First-principles data

ordered Sr0.75Ca0.25Se (space group Pm-3m, No. 221), Ba-for-Sr substitution, 1 in every 12 substituted by r2SCAN+D3(BJ) (remark: doubtful: it includes the strain energy of another functional's geometry) → ΔE_sub 0.3 eV
NbReS4 (space group P-1, No. 2), Bi-for-Nb substitution, 1 in every 6 substituted by rVV10 → ΔE_sub 3.9 eV
Pt5S4Se3Te3 (space group P1), P substituting for S (site 4 of 4), 1 in 8 by rVV10 → ΔE_sub 0.5 eV
NaPt3O4 (space group Pm-3n, No. 223), C-for-O substitution, 1 in every 16 substituted by vdW-DF-cx (remark: doubtful: it includes the strain energy of another functional's geometry) → ΔE_sub 2.7 eV
Cd4AsSe2I (space group I-42m, No. 121), Sb-for-Se substitution, 1 in every 8 substituted by r²SCAN → ΔE_sub 2.2 eV
CaCrNiAs2 (space group I-4m2, No. 119), Mo-for-Cr substitution, 1 in every 5 substituted by r²SCAN (remark: doubtful) → ΔE_sub 0.3 eV
WCo8 (space group I4/mmm, No. 139), Ir-for-Co substitution (next to 10 Co and 2 W), 1 in every 24 substituted by r²SCAN → ΔE_sub -0.3 eV
BaCoSO (space group P21/m, No. 11), La-for-Ba substitution, 1 in every 8 substituted by PBEsol (remark: doubtful) → ΔE_sub -0.8 eV
Mg2NbIn (space group P4/mmm), Zn substituting for In, 1 in 8 by PBEsol → ΔE_sub 0.3 eV
KScIn2Br6 (space group R3, No. 146), Cd-for-In substitution (site 2 of 2), 1 in every 6 substituted by LDA (remark: doubtful: it includes the strain energy of another functional's geometry) → ΔE_sub 1.0 eV
TaWMo2C4 (space group P3m1, No. 156), N-for-C substitution (next to 3 Ta and 3 W), 1 in every 16 substituted by PET-OMat-S (machine-learned potential) → ΔE_sub -1.6 eV
cubic double perovskite strontium aluminum niobate, Mo-for-Al substitution, 1 in every 4 substituted by r2SCAN+D3(BJ)-ATM → ΔE_sub 4.4 eV
Mg6TiO8 (space group Fm-3m), Sb substituting for Mg, 1 in 24 by r2SCAN+rVV10 → ΔE_sub 7.9 eV
InAl7P2As6 (space group Pm, No. 6), Pb-for-Al substitution (site 6 of 7), 1 in every 14 substituted by r²SCAN → ΔE_sub 2.3 eV
Ti2CuAl3 (space group P3m1), Au substituting for Cu, 1 in 4 by LDA (remark: doubtful: it includes the strain energy of another functional's geometry) → ΔE_sub -0.9 eV
α-molybdenum diboride, Y-for-Mo substitution, 1 in every 8 substituted by MACE-MPA-0 (machine-learned potential) → ΔE_sub -1.3 eV
rock salt manganese mononitride (space group Fm-3m, No. 225), Ru-for-Mn substitution, 1 in every 16 substituted by r²SCAN (remark: not the ground state) → ΔE_sub 2.2 eV
HfPtS2Se2 (space group P3m1), Te substituting for Se (next to 3 Pt), 1 in 8 by LDA (remark: doubtful: it includes the strain energy of another functional's geometry) → ΔE_sub 0.4 eV
Mg2HgZnTe4 (space group Pm, No. 6), I-for-Te substitution (next to 1 Hg, 1 Mg and 2 Zn), 1 in every 16 substituted by LAK (remark: doubtful: it includes the strain energy of another functional's geometry) → ΔE_sub 0.5 eV
Mg2Cd2Se3Te (space group C2, No. 5), S-for-Se substitution (site 2 of 2), 1 in every 12 substituted by PBEsol → ΔE_sub -0.2 eV
tantalum disilicide (space group P3212, No. 153), Ti-for-Si substitution, 1 in every 18 substituted by SevenNet-0 (machine-learned potential) → ΔE_sub 0.0 eV
LaNi2Al5 (space group Immm, No. 71), Mn-for-Ni substitution, 1 in every 8 substituted by PBEsol → ΔE_sub 1.6 eV
Pt7Cu (space group Fm-3m, No. 225), In-for-Cu substitution, 1 in every 4 substituted by PBEsol (remark: doubtful) → ΔE_sub -1.1 eV
BaSrMgIn (space group F-43m, No. 216), Zn-for-Mg substitution, 1 in every 8 substituted by HSE06 → ΔE_sub -0.1 eV
CuGa2AsSe2 (space group I-4m2, No. 119), Ge-for-As substitution, 1 in every 9 substituted by PBEsol → ΔE_sub 0.8 eV
Bi2Te3-type In2Te3 (space group R-3m), Na substituting for In, 1 in 14 by r²SCAN (remark: doubtful: it includes the strain energy of another functional's geometry) → ΔE_sub 0.0 eV
Cu2SiS3 (space group Cmc21, No. 36), In-for-Si substitution, 1 in every 6 substituted by r2SCAN+SOC (remark: doubtful: it includes the strain energy of another functional's geometry) → ΔE_sub 0.4 eV
MgVI4 (space group R-3m), Sc substituting for Mg, 1 in 4 by mBEEF (remark: doubtful: it includes the strain energy of another functional's geometry) → ΔE_sub 0.0 eV
Zn8S4Se3Te (space group P3m1, No. 156), Sb-for-S substitution (site 3 of 4), 1 in every 12 substituted by SevenNet-l3i5 (machine-learned potential) → ΔE_sub 2.4 eV
Ni4AgIn (space group F-43m, No. 216), Co-for-Ni substitution, 1 in every 16 substituted by r²SCAN (remark: doubtful) → ΔE_sub 0.2 eV
Hf2Nb2In (space group I4/mmm), Sn substituting for In, 1 in 5 by PBEsol → ΔE_sub -0.4 eV
Ta (space group Im-3m), Cu substituting for Ta, 1 in 32 by PET-OMat-S (machine-learned potential) → ΔE_sub 0.6 eV